Computed values

1. SrAu5 (No. 191): DFT (r2SCAN) room-temperature resistivity 15.5 μΩ cm
2. VNiP (No. 62): a learned potential, quasi-harmonic to first order, on a structure that the potential relaxed and DFT didn't α_L (directional avg., 300 K, ML potential) 9.1 ×10⁻⁶ K⁻¹, average linear CTE (300–1000 K, MLIP) 10.1 ×10⁻⁶ K⁻¹, average Grüneisen parameter at 300 K from a machine-learning potential 1.86, MLIP-predicted isochoric thermal pressure coefficient at 300 K 5.73 MPa/K, α_a(300 K) from a machine-learned interatomic potential 9.5 ×10⁻⁶ K⁻¹, linear thermal expansivity parallel to b at T = 300 K (machine-learned force field) 8.3 ×10⁻⁶ K⁻¹
3. CaMgGe2O6 (C2/c): DFT (r2SCAN) mean atomic volume 11.9 Å^3/atom
4. gamma-LiBO2: DFT (r2SCAN) m_e* 0.54 m_0
5. B3AsP2 (No. 160): DFT (r2SCAN) m_e* 0.35 m_0
6. KTi2Ni3Sb3 (No. 156): hybrid DFT (HSE06) calculated E_g 0.00 eV
7. LiBiSnI6 (No. 149): r2SCAN+rVV10 total magnetic moment per atom 0.00 μB per atom
8. WO3 (R3c): DFT (LDA) heat of formation -2.46 eV/atom; vs experiment: WO3 (monoclinic, P21/c): formation enthalpy = -842.7 kJ/mol (298 K)
9. KBiO2 (No. 15): DFT (r2SCAN) static dielectric constant ε_0 12.5
10. PbCuScS3 (No. 63): DD-r2SCANH with spin-orbit coupling DD-r2SCANH minimum direct gap minus fundamental gap 0.51 eV
11. skutterudite Rh2Ge3S3: DFT (r2SCAN) total magnetic moment per atom 0.00 μB per atom
12. Sb2As2Se5I2 (No. 5): r2SCAN+rVV10, an upper bound potential well depth ΔE of the polar state 36.4 meV/atom, polarisation reversal barrier 36.4 meV/atom